According to r2SCAN, AlBNP (P3m1, no. 156) (remark: doubtful: it includes the strain energy of another functional's geometry) has a mixing energy relative to AlBN2 and AlBP2 in the P3m1 structure of -187.4 meV/atom.